First-principles data

| compound | space group | case | functional | remark | result |
|---|---|---|---|---|---|
| TaNb2ZrS8 | No. 187 | - | rev-vdW-DF2 | - | DOS near E_F (about ±0.4 eV) 0.576 states/eV per atom |
| NaPb3Ta2O9 | P-3m1 | - | r²SCAN | - | DOS near E_F (about ±0.4 eV) 0.652 states/eV per atom |
| W2MoSiC4 | No. 156 | P3m1 ordering, 40% unlike pairs | r²SCAN | - | DOS near E_F (about ±0.4 eV) 0.537 states/eV per atom; E_rel (reference: P3m1 ordering, 20% unlike pairs) 2.342 meV atom⁻¹ |
| ReMo3S8 | Imm2 | - | GFN1-xTB (tight binding) | - | DOS near E_F (about ±0.4 eV) 0.236 states/eV per atom |
| Sn4S2OSe3Te2 | No. 6 | +2.4% biaxial strain parallel to (001) | SCAN | - | DOS near E_F (about ±0.4 eV) 0.198 states/eV per atom |
| NiIn5 | No. 140 | - | rVV10 | - | DOS near E_F (about ±0.4 eV) 0.364 states/eV per atom |
| Ta2Ir5RuGe4 | No. 139 | +2.4% biaxial strain parallel to (001) | LDA | - | DOS near E_F (about ±0.4 eV) 0.630 states/eV per atom |
| LaY5Bi6 | No. 12 | - | MGGAC | - | DOS near E_F (about ±0.4 eV) 0.106 states/eV per atom |
| WSn3S2Se6 | P3m1 | - | MGGAC | - | DOS near E_F (about ±0.4 eV) 0.092 states/eV per atom |
| Mn3Co2Pt3Ni4 | No. 10 | +3.38% shear deformation between [100] and [010] | LDA (VWN) | - | DOS near E_F (about ±0.4 eV) 1.321 states/eV per atom; spin polarization near E_F 11.46 %; largest local spin magnetic moment μ_spin 3.036 μ_B |
| V6NiP | No. 147 | - | r2SCAN+rVV10 | - | DOS near E_F (about ±0.4 eV) 1.018 states/eV per atom |
| Ta3W13 | No. 38 | P = 7.5 GPa | GGA-PBEsol | - | DOS near E_F (about ±0.4 eV) 0.405 states/eV per atom |
| Sc5Ge3 | No. 193 | +1.5% biaxial strain parallel to (0001) | HSE | doubtful: the average over energy may be far from the value at the Fermi level itself, and can even change the other way | DOS near E_F (about ±0.4 eV) 0.433 states/eV per atom |
| TaSn4S10 | P-3m1 | - | HSE | - | DOS near E_F (about ±0.4 eV) 0.107 states/eV per atom |
| Sn5ZnSe5Te | No. 25 | - | r²SCAN | - | DOS near E_F (about ±0.4 eV) 0.087 states/eV per atom |
| NbWHf2Te8 | No. 25 | - | rev-vdW-DF2 | - | DOS near E_F (about ±0.4 eV) 0.562 states/eV per atom |